## wurtzite aluminium nitride, interstitial Ti (Ti_i)
G0W0 from r2SCAN + r2SCAN relaxation energies results
remark: a lower state may be missing; less sure for a partly filled d or f shell; an unsure finite-size correction; the host's gap may be too narrow; not converged with the cell's size; not checked against measurements
trap level Et − Ev (4+/3+): 1.17 eV

## ordered Hf0.5Zr0.5O2 (Pc, #7), Mg on the Hf site (Mg_Hf), μ_tot(q = +1) = 1 μB, μ_tot(q = 0) = 0 μB, q = 0 in a metastable atomic configuration
r2SCAN meta-GGA results
remark: the same atoms are lower as another defect; this method missed its lab check
trap level Et − Ev (+/0): 0.13 eV
trap depth Ec − Et (+/0): 4.33 eV

## CH3 substituting for S in freestanding monolayer 2H-WS2
HSE06 hybrid DFT results
remark: the same atoms are lower as another defect; such values missed their lab check
trap level Et − Ev (+/0): 1.26 eV
trap depth Ec − Et (+/0): 1.10 eV
(+1/0) transition level referenced to vacuum: -4.85 eV
trap level Et − Ev (0/−): 2.15 eV
trap depth Ec − Et (0/−): 0.21 eV
(0/-1) transition level referenced to vacuum: -3.96 eV

## monoclinic HfO2 (P21/c), interstitial Ru, net spin 0 μB at charge 0 and 1 μB at charge -1, in a metastable form at charge -1
r2SCAN meta-GGA results
remark: one charge is never the lowest (negative U); this method missed its lab check
trap level Et − Ev (0/−): 4.56 eV
trap depth Ec − Et (0/−): 0.02 eV

## hexagonal molybdenum(IV) telluride, interstitial Al (Al_i)
DD-RSH-CAM + a hydrogenic model with r2SCAN's band mass results
remark: a lower state may be missing; may be too deep; this method missed its lab check
trap level Et − Ev (+/0): 1.11 eV
trap depth Ec − Et (+/0): 0.03 eV

## B-tantalum(V) oxide, Ti on the Ta site (Ti_Ta)
HSE06 hybrid DFT results
remark: less sure for a partly filled d or f shell; the host's gap is unsure; this method missed its lab check
trap level Et − Ev (−/2−): 4.28 eV
trap depth Ec − Et (−/2−): 0.48 eV

## β-carborundum, Rh on the Si site (Rh_Si)
HSE06 hybrid DFT results
remark: less sure for a partly filled d or f shell; a lower state may be missing; a charge may not be stable
trap level Et − Ev (0/−): 2.18 eV
trap depth Ec − Et (0/−): 0.05 eV

## zinc-blende SiGe (F-43m), C on Si's site next to a vacancy of Si, an ordered alloy, net spin 1 μB at charge -1 and 0 μB at charge -2
r2SCAN meta-GGA results
remark: the spin is unsure; the same atoms are lower as another defect; this method missed its lab check
trap level Et − Ev (−/2−): 0.54 eV
trap depth Ec − Et (−/2−): 0.23 eV